According to DFT (r2SCAN), wurtzite-structure GaN containing 16.7 at.% zinc and 8.33 at.% niobium relative to total cations (stress-free, one quasi-random Ga36Zn8Nb4N48 cell) (remark: not checked against measurements) has a stiffened longitudinal acoustic velocity along c of 7.55 km/s.
At the DFT-LDA level, Mg-doped wurtzite BeO with Mg on 8.33% of cation sites (stress-free, one quasi-random Be44Mg4O48 cell) (remark: not checked against measurements) shows a stiffened longitudinal acoustic velocity along c of 11.75 km/s.
At the DFT (r2SCAN) level, Lu-doped wurtzite AlN with Lu on 16.7% of cation sites ((0001) film at -3% biaxial strain, one quasi-random Al40Lu8N48 cell) (remark: not checked against measurements) shows a stiffened longitudinal acoustic velocity along c of 8.66 km/s.
At the DFT-LDA level, wurtzite AlN with Zn on 8.33% of the cation sites and Ti on 8.33% of the cation sites ((0001) film at +2% biaxial strain, one quasi-random Al40Zn4Ti4N48 cell) (remark: not checked against measurements) shows a stiffened longitudinal acoustic velocity along c of 9.32 km/s.
At the r2SCAN+rVV10 level, Hf-doped wurtzite Zn0.67Mg0.33O with Hf on 4.17% of cation sites and charge-compensating vacancies on 4.17% of cation sites (stress-free, one quasi-random Zn28Mg16Hf2O48 cell) (remark: not checked against measurements) shows a stiffened longitudinal acoustic velocity along c of 5.51 km/s.
At the DFT (r2SCAN) level, wurtzite-type AlN with lanthanum on 25% of the cation sites, segregated to every second (0001) plane (stress-free, Al36La12N48 cell) shows a stiffened longitudinal acoustic velocity along c of 7.84 km/s.
According to r2SCAN+rVV10, wurtzite-structure GaN containing 8.33 at.% beryllium and 8.33 at.% titanium relative to total cations (stress-free, one quasi-random Ga40Be4Ti4N48 cell) (remark: not checked against measurements) has a stiffened longitudinal acoustic velocity along c of 8.07 km/s.
At the DFT (PBEsol) level, Mg-doped wurtzite ZnO with Mg on 66.7% of cation sites (stress-free, one quasi-random Mg32Zn16O48 cell) (remark: not checked against measurements) shows a stiffened longitudinal acoustic velocity along c of 7.15 km/s.
At the DFT-LDA level, Be-doped wurtzite Zn0.67Mg0.33O with Be on 16.7% of cation sites (stress-free, one quasi-random Zn24Mg16Be8O48 cell) (remark: not checked against measurements) shows a stiffened longitudinal acoustic velocity along c of 7.32 km/s.
At the DFT-LDA level, Y-doped wurtzite Al0.67Sc0.33N with Y on 8.33% of cation sites (stress-free, one quasi-random Al28Sc16Y4N48 cell) shows a stiffened longitudinal acoustic velocity along c of 8.08 km/s.
At the DFT (PBEsol) level, wurtzite AlN with Zn on 8.33% of the cation sites and Zr on 8.33% of the cation sites ((0001) film at -3% biaxial strain, one quasi-random Al40Zn4Zr4N48 cell) (remark: not checked against measurements) shows a stiffened longitudinal acoustic velocity along c of 9.97 km/s.
According to DFT (r2SCAN), wurtzite-structure AlN containing 8.33 at.% zinc and 8.33 at.% silicon relative to total cations ((0001) film at -1% biaxial strain, one quasi-random Al40Zn4Si4N48 cell) (remark: not checked against measurements) has a stiffened longitudinal acoustic velocity along c of 10.87 km/s.
According to hybrid DFT (HSE06), Sb-doped wurtzite GaN with Sb on 33.3% of cation sites (stress-free, one quasi-random Ga32Sb16N48 cell) (remark: not checked against measurements) has a stiffened longitudinal acoustic velocity along c of 4.63 km/s.
According to r2SCAN+rVV10, wurtzite-structure AlN containing 16.7 at.% calcium and 16.7 at.% hafnium relative to total cations ((0001) film at +3% biaxial strain, one quasi-random Al32Ca8Hf8N48 cell) (remark: not checked against measurements) has a stiffened longitudinal acoustic velocity along c of 7.02 km/s.
At the DFT-LDA level, wurtzite Al0.67Sc0.33N with La on 2.08% of the cation sites (stress-free, one quasi-random Al31Sc16LaN48 cell) shows a stiffened longitudinal acoustic velocity along c of 8.42 km/s.
At the DFT (r2SCAN) level, Lu-doped wurtzite GaN with Lu on 33.3% of cation sites (stress-free, one quasi-random Ga32Lu16N48 cell) (remark: not checked against measurements) shows a stiffened longitudinal acoustic velocity along c of 5.72 km/s.
According to hybrid DFT (HSE06), wurtzite-structure AlN containing 2.08 at.% lithium and 4.17 at.% titanium relative to total cations (stress-free, one quasi-random Al45Ti2LiN48 cell) has a stiffened longitudinal acoustic velocity along c of 10.68 km/s.
According to r2SCAN+rVV10, wurtzite AlN with La on 33.3% of the cation sites ((0001) film at 0% biaxial strain, one quasi-random Al32La16N48 cell) (remark: not checked against measurements) has a stiffened longitudinal acoustic velocity along c of 7.12 km/s.
According to DFT (r2SCAN), In-doped wurtzite GaN with In on 8.33% of cation sites ((0001) film at -2% biaxial strain, one quasi-random Ga44In4N48 cell) (remark: not checked against measurements) has a stiffened longitudinal acoustic velocity along c of 8.13 km/s.
At the DFT-LDA level, Yb-doped wurtzite GaN with Yb on 33.3% of cation sites (stress-free, one quasi-random Ga32Yb16N48 cell) (remark: not checked against measurements) shows a stiffened longitudinal acoustic velocity along c of 5.66 km/s.
At the DFT-LDA level, Yb-doped wurtzite AlN with Yb on 4.17% of cation sites (stress-free, one quasi-random Al46Yb2N48 cell) shows a stiffened longitudinal acoustic velocity along c of 10.03 km/s.
At the DFT (PBEsol) level, wurtzite-type ZnO with Mg substituting 50% of the cations in c-axis-oriented columns (stress-free, Zn24Mg24O48 cell) (remark: not checked against measurements) shows a stiffened longitudinal acoustic velocity along c of 6.93 km/s.
At the DFT-LDA level, wurtzite-structure AlN containing 16.7 at.% lithium and 16.7 at.% phosphorus relative to total cations (stress-free, one quasi-random Al32Li8P8N48 cell) (remark: the gap is narrow, which makes responses unsure) shows a stiffened longitudinal acoustic velocity along c of 9.22 km/s.
According to DFT-LDA, wurtzite-type GaN with Sc substituting 25% of the cations in c-axis-oriented columns (stress-free, Ga36Sc12N48 cell) (remark: not checked against measurements) has a stiffened longitudinal acoustic velocity along c of 7.45 km/s.
At the DFT (PBEsol) level, B-doped wurtzite AlN with B on 4.17% of cation sites ((0001) film at -3% biaxial strain, one quasi-random Al46B2N48 cell) (remark: not checked against measurements) shows a stiffened longitudinal acoustic velocity along c of 11.61 km/s.
According to DFT (r2SCAN), wurtzite-structure AlN containing 16.7 at.% gallium and 16.7 at.% gadolinium relative to total cations (stress-free, one quasi-random Al32Ga8Gd8N48 cell) has a stiffened longitudinal acoustic velocity along c of 8.07 km/s.
At the DFT (PBEsol) level, Si-doped wurtzite Al0.75Sc0.25N with Si on 6.25% of cation sites and charge-compensating vacancies on 2.08% of cation sites (stress-free, one quasi-random Al32Sc12Si3N48 cell) shows a stiffened longitudinal acoustic velocity along c of 8.89 km/s.
According to DFT (r2SCAN), wurtzite Al0.67Sc0.33N with Ca on 8.33% of the cation sites and Si on 8.33% of the cation sites (stress-free, one quasi-random Al24Sc16Si4Ca4N48 cell) has a stiffened longitudinal acoustic velocity along c of 8.50 km/s.
According to DFT-LDA, Y-doped wurtzite GaN with Y on 8.33% of cation sites (stress-free, one quasi-random Ga44Y4N48 cell) (remark: not checked against measurements) has a stiffened longitudinal acoustic velocity along c of 7.52 km/s.
At the r2SCAN+rVV10 level, wurtzite GaN doped with Zn on 6.25% of cation sites and charge-compensated by vacancies on 2.08% of the N sites (stress-free, one quasi-random Ga45Zn3N47 cell) (remark: not checked against measurements) shows a stiffened longitudinal acoustic velocity along c of 7.93 km/s.
At the r2SCAN+rVV10 level, wurtzite AlN with Zn on 12.5% of the cation sites and compensating vacancies on 4.17% of the N sites (stress-free, one quasi-random Al42Zn6N46 cell) shows a stiffened longitudinal acoustic velocity along c of 10.07 km/s.
At the r2SCAN+rVV10 level, wurtzite GaN with Sb on 25% of the cation sites (stress-free, one quasi-random Ga36Sb12N48 cell) (remark: not checked against measurements) shows a stiffened longitudinal acoustic velocity along c of 6.67 km/s.